First-principles data

LDA run on polar orthorhombic (Pca21) ZrO2 with Ca on 3.12% of the cation sites and compensating vacancies on 1.56% of the O sites, (001) film at -2% biaxial strain, one quasi-random Zr31CaO63 cell, uniform polarization reversal with oxygen crossing the cation planes, through Pbcm (remark: not checked against measurements) finished: polarization switching barrier = 121.1 meV per formula unit, reaction energy of polarization switching, E_final − E_initial, without dopant rearrangement = -0.1 meV per formula unit, ½ΔP on switching, c-axis component = 65.6 μC/cm2